First-principles data

With optB88-vdW, we obtain for a neutral platinum-on-germanium antisite (Pt_Ge) (site 1 of 2) in platinum digermanide (PtGe2) (space group P-1, #2) (supercell size: 36 atoms) an average DOS within approximately ±0.4 eV of the Fermi level of 0.404 states/eV per atom. Calculations on Mg2Pd3Sn (space group C2/m, #12) with DFT (r2SCAN) yield a θ_D from elastic constants of 290.8 K. With DFT-PBEsol, we obtain for the (100) surface of MgPt2Al (space group I4/mmm) (8.2 Å film) an E_surf of 1.60 J m-2. Calculations on the neutral antimony vacancy (V_Sb) in Zr4AlC2Sb (space group P-6m2, #187) (32-site supercell, all Δμ = 0 relative to the elemental phases) with PET-MAD-S 1.6 (machine-learned potential) yield an energy of formation of 2.10 eV. With optB88-vdW, we obtain for Ca2HFBr2 (space group P-4m2, #115) a G_H of 20.41 GPa, an isotropic Young's modulus in the Voigt–Reuss–Hill (VRH) scheme of 49.99 GPa, a C11 of 90.13 GPa, a C12 of 18.94 GPa, a C13 of 22.82 GPa and a C33 of 23.56 GPa. In the lab, bulk AlP (zincblende, F-43m) shows a band gap of 2.43 eV (300 K, indirect). Calculations on the (001) face of aluminium phosphide (AlP) (space group P42/mnm, #136) (7.8 Å thick) with hybrid DFT (HSE06) yield a calculated electronic band gap of 2.78 eV. Calculations on PdPtAg2O4 (space group P2/m, #10) with DFT (r2SCAN) (remark: doubtful: the gap is so narrow that the bands may be inverted) yield a directionally averaged hole effective mass (harmonic mean) of 0.655 m₀. With r2SCAN+D3(BJ), we obtain for full-Heusler ScAu2Al a V/N of 17.2 Å^3/atom. With MVS, we obtain for an arsenic-for-phosphorus substitution (As_P) in copper thiophosphate (Cu3PS4) (space group I-42m, #121) (1 out of 4) a median optical transition energy E_med of 4.367 eV. Calculations on a carbon-for-nitrogen substitution (C_N) (next to 1 Al and 3 Ga) in InGa3Al2N6 (space group P31m, #157) (1 out of 18) with DD-r2SCANH yield a calculated largest gap near E_F of 2.635 eV, a calculated energy of the lowest unoccupied state relative to the highest occupied state of 0.000 eV, a net spin magnetisation per cell of 1 Bohr magnetons and a largest single-site spin moment (m_max) of 0.262 Bohr magnetons. With HISS, we obtain for Li substituting for Au in CaAuGa6 (space group P4/mmm) (1 in 4) an average DOS within approximately ±0.4 eV of the Fermi level of 0.229 states/eV per atom. Calculations on the neutral zirconium vacancy (V_Zr) in LaZrGe (space group I4/mmm, #139) (supercell size: 30 atoms) with DFT (r2SCAN) yield an average DOS within approximately ±0.4 eV of the Fermi level of 1.101 states/eV per atom. With hybrid DFT (HSE06), we obtain for Ba3Zn2Sn4 (space group C2/m, #12) a V/N of 33.0 Å^3/atom. Calculations on a tin-for-arsenic substitution (Sn_As) (4-fold site) in Ba3PAs (space group Cmmm, #65) (1 out of 6) with HSEsol yield a calculated largest gap near E_F of 0.419 eV, a calculated energy of the lowest unoccupied state relative to the highest occupied state of 0.419 eV, a net spin magnetisation per cell of 1 Bohr magnetons and a largest single-site spin moment (m_max) of 0.438 Bohr magnetons. With DFT (r2SCAN), we obtain for a neutral oxygen interstitial defect (O_i) in ThP2S6 (space group P42/m, #84) (36-site supercell, all Δμ = 0 relative to the elemental phases) an energy of formation of -2.16 eV. Calculations on the (11-20) face of RbScS2 (space group R-3m, #166) (7.6 Å thick) with DFT-PBEsol yield an E_vac − E_VBM of 4.50 eV. With PBEsol+DMFT, we obtain for a (100) film of FeIr2Pt (about 8 Å thick, with Ru for the outermost Fe) a largest lasting magnetic moment of any d shell in the paramagnetic regime of 2.136 Bohr magnetons and a max. instantaneous d moment of 2.551 Bohr magnetons. With MACE-MPA-0 (machine-learned potential), we obtain for Ni8CuRhAl10 (space group I4/mmm, #139) an E_f of -0.66 eV per atom. Calculations on a mercury-for-arsenic substitution (Hg_As) (site 1 of 2) in alpha-arsenic selenide (1 out of 16) with optB86b-vdW (remark: doubtful: it includes the strain energy of another functional's geometry) yield a substitution energy E_sub of 1.01 eV. With WC, we obtain for Pd2B (space group Pnnm, #58) an average DOS within approximately ±0.4 eV of the Fermi level of 0.269 states/eV per atom. With HSE12s, we obtain for the (10-10) face of Mo3Co3Al2 (space group R32, #155) (4.0 Å thick) a calculated electronic band gap of 0.00 eV. Calculations on the neutral niobium vacancy (V_Nb) in Ti2NbMn3 (space group P4/mmm, #123) (24-site supercell, all Δμ = 0 relative to the elemental phases) with r2SCAN+rVV10 (remark: doubtful) yield an energy of formation of 3.22 eV. With SevenNet-l3i5 (machine-learned potential), we obtain for Y7ScSi8 (space group C2/m, #12) (pair in the far arrangement) an E(pair) − E(isolated defects) of -0.003 eV. Calculations on the (010) surface of Rb2PdPtO4 (space group Amm2) (9.7 Å film) with DFT-PBEsol yield a vacuum work function of 3.57 eV. Calculations on K4SrCd3Bi4 (space group I-42m) with PET-OMAD-S (machine-learned potential) yield a V/N of 35.4 Å^3/atom. With DFT (LDA), we obtain for Li2MgZrSe4 (space group P2/m, #10) a directionally averaged hole effective mass (harmonic mean) of 0.382 m₀. Calculations on the (110) surface of Y4RuPt3 (space group P4/mmm) (4.8 Å film) with hybrid DFT (HSE06) (remark: doubtful: it includes the strain energy of another functional's geometry) yield an E_surf of 1.15 J m-2. With r2SCAN+SOC, we obtain for the (100) face of TlAuI6 (space group C2/m, #12) (14.4 Å thick) (remark: doubtful: it includes the strain energy of another functional's geometry) an E_surf of 0.15 J m-2. Experimentally, undoped Ga2O3 (C2/m) has a band gap of 4.8 eV. Calculations on Hf substituting for Ga (6-fold site) in β-Ga2O3 (space group C2/m) (1 in 12) with SOGGA11 yield a calculated largest gap near E_F of 2.723 eV and a calculated energy of the lowest unoccupied state relative to the highest occupied state of 0.000 eV. With MACE-MPA-0 (machine-learned potential), we obtain for Sc6Ag5Sn (space group Immm, #71) (remark: without LO-TO splitting) a highest Γ-point phonon frequency of 190 cm-1. With DFT (r2SCAN), we obtain for a silver-for-magnesium substitution (Ag_Mg) (site 1 of 3) in Mg3Zr2Ga3 (space group Pmmm, #47) (1 out of 12) a substitution energy E_sub of -0.11 eV. Calculations on an isolated sheet of Hf3Ti2Se8Te2 (space group Cm, #8) (1-layer slab) with r2SCAN+D3(BJ) yield an average DOS within approximately ±0.2 eV of the Fermi level of 0.227 states/eV per atom.